Simulation summary

Within DFT-r2SCAN, Hf3Pt4Bi4 (I-42m) is found to have a mean Bader charge (Hf) of 1.80 e, a mean Bader charge (Pt) of -1.48 e and a mean Bader charge (Bi) of 0.13 e.

Zr6In2H (Fm-3m) was studied in DFT-r2SCAN, where its field gradient Vzz (Zr) equals -5.36 ×10²¹ V/m², its field gradient's asymmetry (Zr) equals 0.00, its quadrupole coupling size (Zr) equals 22.8 MHz, its highest NQR line (Zr) equals 6.84 MHz, its field gradient Vzz (In) equals 0.00 ×10²¹ V/m² and its field gradient Vzz (H) equals 0.00 ×10²¹ V/m².

Within DFT-r2SCAN, RaGaAtO6 (P312) is found to have a volume of 16.3 Å³ per atom.

RbNa2TlBr6 (R3) was studied in DFT-HSE06, where its calculated least direct gap equals 2.70 eV, its calculated band gap with spin-orbit coupling equals 2.53 eV and its calculated least direct gap with spin-orbit coupling equals 2.56 eV.

Ru2PdGa3 (Cmmm) was studied in DFT-r2SCAN, where its states at the Fermi level equals 0.20 per eV per atom.

Within r2SCAN+rVV10, CsYPuI6 (P312) is found to have a magnetic moment of 0.67 μB per atom.

La3YAg2 (Pmc2_1) was studied in DFT-r2SCAN, where its unscreened plasma energy of free electrons equals 2.36 eV, its least unscreened plasma energy over polarisations equals 1.91 eV, its lowest plasmon equals 11.04 eV, its plasmonic quality −ε1/ε2 at 633 nm equals 0.38, its sunlight absorbed by an opaque piece equals 39 % and its daylight through a 10 nm film equals 27 %.

Cs4NiAs2 (R-3m) was studied in r2SCAN+rVV10, where its mean spins with what they induce (Ni) equals 2 μB.

CaIr2Al2 (P4/nmm) was studied in DFT-r2SCAN, where its field gradient Vzz (Ca) equals 0.07 ×10²¹ V/m², its field gradient's asymmetry (Ca) equals 0.00, its quadrupole coupling size (Ca) equals 0.070 MHz and its highest NQR line (Ca) equals 0.015 MHz.

Sr2CoMoO6 (C2/m) was studied in r2SCAN+U, where its Curie Weiss temperature equals -51 K.

V2O3F3 (P1) was studied in r2SCAN+U, where its elastic constant (C44) equals 55.0 GPa, its elastic constant (C55) equals 44.9 GPa, its elastic constant (C66) equals 42.5 GPa, its elastic constant (C14) equals 23.8 GPa, its elastic constant (C15) equals -20.9 GPa and its elastic constant (C16) equals -12.9 GPa.

Within r2SCAN + spin-orbit coupling, CuC4ONH7Cl (C2/m) is found to have a valence spin splitting of 0.00 meV, a valence spin splitting coefficient α of 0.00 eV Å, a conduction spin splitting of 0.00 meV and a conduction spin splitting coefficient α of 0.00 eV Å.

Y8AuTe4Se3 (R-3m) was studied in r2SCAN+rVV10, where its mean Bader basin volume (Y) equals 16.6 Å³, its mean Bader basin volume (Au) equals 37.9 Å³, its mean Bader basin volume (Te) equals 40.1 Å³ and its mean Bader basin volume (Se) equals 32.7 Å³.

Within r2SCAN+rVV10, rock-salt LaP (Fm-3m) is found to have a sunlight absorbed by an opaque piece of 66 %, a daylight through a 10 nm film of 48 % and a mean interband ε2 from 800 to 2500 nm of 9.3.

Within r2SCAN shifted to the HSE06 gap, CsHF3 (P2_1/c) is found to have an onset of direct absorption at 1 per μm of 4.19 eV, a calculated onset above band gap of 0.02 eV, an onset of direct absorption at 10 per μm of 4.19 eV, a direct absorption at 589 nm of 0.00 per μm and an efficiency of an ideal solar cell 0.5 μm thick by direct absorption of 0.0 %.

Within DFT-r2SCAN, La2Ce2O7 (Fd-3m) is found to have a distance to the next valence band of 0.00 eV.

Within DFT-r2SCAN, CaY2Ga6 (P6/mmm) is found to have a mean interband ε2 from 800 to 2500 nm of 18.

Within r2SCAN+U, Sr6Ni5O15 (R32) is found to have a Curie Weiss temperature of -2.8 K.

SrIrIn3 (P2_1/m) was studied in DFT-r2SCAN, where its formation energy equals -0.45 eV per atom.

AgIn(SeO4)2 (R-3) was studied in DFT-r2SCAN, where its mean Bader basin volume (Ag) equals 19.9 Å³, its mean Bader basin volume (In) equals 11.4 Å³, its mean Bader basin volume (Se) equals 8.0 Å³ and its mean Bader basin volume (O) equals 14.0 Å³.

Within DFT-HSE06, C15H19AgBrN3O (P-1) is found to have a calculated least direct gap of 3.80 eV and a calculated band gap with spin-orbit coupling of 3.78 eV.

Within DFT-r2SCAN, Sc2TiNi3 (Immm) is found to have a volume of 15.2 Å³ per atom.

Within DFT-HSE06, HgFe2Cl8 (C2/m) is found to have a calculated least direct gap of 3.23 eV and a calculated band gap with spin-orbit coupling of 3.21 eV.

Dy3NiGaS7 (P6_3) was studied in DFT-r2SCAN (remark: 4f levels left out), where its energy above hull equals 1 meV/atom, its density equals 5.75 g/cm³ and its net moment without 4f moments equals 0.00 μB per formula unit.